First-principles data

The band of the symmetric Rh-C stretch of C bonded to O and three Rh (mixed with the motion of the slab's own bonds; one mode per cell) at the reacting site after the step Ni(CO)4 → Ni(CO)3* + CO* on clean Rh(111) surface (1.0 nm² cell) was studied in GGA-PBEsol (remark: the product may have lower forms), where its mean length of the stretching bonds equals 2.057 Å.